r2SCAN predicts that La4CoBi2 (Cmmm) has a density of states within about 0.2 eV of the Fermi energy of 0.663 states/eV per atom and a relative energy vs. the I4/mmm polymorph of 65.79 meV atom⁻¹. PET-MAD-S 1.6 (machine-learned potential) gives InTi2N MAX phase (ε_biax = +1.6% in the (10-10) plane) a V/N of 14.7 Å3/atom. PET-OMat-S (machine-learned potential) predicts that Au5AgSb (P4/mmm) (-1.5% biaxial strain in the (100) plane) has a strain energy E_s of 2.442 meV atom⁻¹ and a half-trace of the in-plane stress tensor (compression negative) of -1.274 GPa. TASK predicts that PAt3 (R-3) (+1.5% biaxial strain in the (0001) plane, other dimensions held) has an electron effective mass m* of 0.42 mₑ. PBEsol predicts that Fe2S3 (C2/m) has an E_form of -0.39 eV per atom. PET-MAD-S 1.6 (machine-learned potential) gives Ga7N5P2 (I-4m2) a bulk modulus B of 144 GPa. rVV10 predicts that Co2Nb (P63/mmc) (+1.6% equibiaxial strain in (0001), other strain components zero) has a net spin moment of 0.29 Bohr magnetons per atom. PET-MAD-S 1.6 (machine-learned potential) gives Au2Cs3I (C2/c) a polycrystalline shear modulus in the Voigt-Reuss-Hill approximation of 5.02 GPa, a VRH-averaged elastic modulus E of 12.64 GPa, a highest Γ-point phonon frequency of the simulation cell of 77.59 1/cm, an energy difference ΔE with respect to the Immm ordered configuration of -0.776 meV atom⁻¹, a ν_VRH of 0.258 and a longitudinal sound velocity v_l (polycrystalline) of 1.749 km/s. HSE06 predicts that PuAl3 (Pm-3m) (remark: not the ground state) has a V/N of 19.2 Å3/atom. PBEsol predicts that V4TaZr (I212121) has a crystal density of 8.633 g cm⁻³, an average distance from each atom to its closest neighbor of 2.620 Å, an a-axis length of 7.142 Å, a lattice constant b of 7.147 Å and a c lattice constant of 14.35 Å. r2SCAN+rVV10 predicts that Ge3SSe2Te3 (P3m1) has a crystal density of 5.835 g cm⁻³, an average distance from each atom to its closest neighbor of 2.649 Å, an a-axis length of 3.672 Å, a c lattice constant of 19.27 Å and a d_avg (Ge site to first-shell neighbours) of 2.637 Å. LDA predicts that POCl3 (Pmn21) (remark: doubtful) has a directionally averaged hole effective mass (harmonic mean) of 2.800 mₑ. r2SCAN predicts that SnCuO3 (R-3) has a crystal density of 6.763 g cm⁻³, an average distance from each atom to its closest neighbor of 2.046 Å, an a-axis length of 5.298 Å, a c lattice constant of 13.95 Å and an avg. NN distance at the Cu site (6 neighbors) of 2.124 Å. r2SCAN predicts that AlCu2Sr2 (R-3m) (ε_biax = -2.4% in the (0001) plane) has an a-axis length of 4.166 Å, a c lattice constant of 27.84 Å, a crystal density of 3.921 g cm⁻³, an average distance from each atom to its closest neighbor of 2.675 Å, a shortest Cu nearest-neighbour distance of 2.441 Å and a maximum distance from Cu to its first-shell neighbors of 2.546 Å. PBEsol predicts that SiGe4 (R-3m) (at 1.5 GPa) (remark: doubtful: the gap is so narrow that the bands may be inverted) has a directionally averaged hole effective mass (harmonic mean) of 0.061 mₑ. r2SCAN gives TiMg6O8 (Fm-3m) (+1% [001] uniaxial strain) (remark: doubtful) an electron effective mass m* of 3.10 mₑ. PET-OMat-S (machine-learned potential) gives InFe5 (P-3m1) a polycrystalline shear modulus in the Voigt-Reuss-Hill approximation of 49.44 GPa, a VRH-averaged elastic modulus E of 131.1 GPa, an elastic stiffness c11 of 225.6 GPa, an elastic stiffness c12 of 94.59 GPa, an elastic stiffness c13 of 64.55 GPa and an elastic stiffness c33 of 230.2 GPa. rev-vdW-DF2 gives IrNbTa (Fmmm) a density of states within about 0.2 eV of the Fermi energy of 0.858 states/eV per atom. OFR2 predicts that V9Se8 (P1) (remark: doubtful: it includes the strain energy of another functional's geometry) has an E_form of -0.73 eV per atom. mBEEF gives In3PSb2 (Cm) (on the lattice of In3AsSb2) a density of states within about 0.2 eV of the Fermi energy of 0.409 states/eV per atom. LDA gives Co2AlTi (P4/mmm) a computed band gap of 0.00 eV. RPA@PBEsol gives VSi2 (Fm-3m) (remark: doubtful: it includes the strain energy of another functional's geometry) a relative energy vs. the P6422 polymorph of 730.6 meV atom⁻¹. MACE-MPA-0 (machine-learned potential) gives Ga2Al2NP3 (P3m1) (+3% uniaxial strain along [0001], other dimensions held) a strain energy E_s of 9.650 meV atom⁻¹ and a tension-positive uniaxial stress of 5.442 GPa. r2SCAN gives Bi2PdRuHf2 (I-42d) a directionally averaged hole effective mass (harmonic mean) of 0.247 mₑ.